Task: estimate the r2SCAN meta-GGA result for an H atom (neighbours In at 1.75 Å (which has 3 O); nearest O at 2.96 and 3.03 Å) at an O vacancy holding one H (charge +1; as H on metal; the missing O was bonded to 2 In and 1 Zn; nearest metals In at 2.1 Å, Zn at 2.5 Å, In at 2.6 Å, Zn at 2.9 Å and Zn at 3.7 Å) in amorphous InGaZnO4 of low density (4.75 g/cm³) (remark: such values missed their lab check, which had only other elements; a learned potential made the glass).
Answer: quadrupole coupling C_Q of ²H 0.062 MHz and field-gradient asymmetry η 0.01

Q: What does r2SCAN meta-GGA give for an H atom (of a hydroxyl; nearest O at 0.980 and 2.12 Å; its O has Ga at 1.93 Å (which has 4 O), In at 2.23 Å (6 O)) at interstitial H (charge +1; as a hydroxyl; nearest metals Ga at 2.5 Å, In at 2.7 Å, Ga at 2.9 Å, Ga at 3.2 Å and In at 3.2 Å) in amorphous In-Ga oxide (In:Ga = 3:1) (remark: such values missed their lab check, which had only other elements; a learned potential made the glass)?
A: The quadrupole coupling C_Q of ²H is 0.253 MHz and the field-gradient asymmetry η is 0.05.

Task: estimate the r2SCAN meta-GGA result for an H atom (of a hydroxyl; nearest O at 0.987 and 1.83 Å; its O has In at 2.25 Å (which has 6 O), In at 2.25 Å (6 O), In at 2.45 Å (5 O)) at an O vacancy holding two H (charge +2; as one H on metal and a hydroxyl; the missing O was bonded to 3 In; nearest metals In at 2.1 Å, In at 2.1 Å, In at 2.3 Å, In at 3.4 Å and In at 3.6 Å) in amorphous oxide of In and Zn in the atomic ratio 5:1 (remark: such values missed their lab check, which had only other elements; a learned potential made the glass; includes a lasting rearrangement of the glass).
Answer: quadrupole coupling C_Q of ²H 0.232 MHz and field-gradient asymmetry η 0.08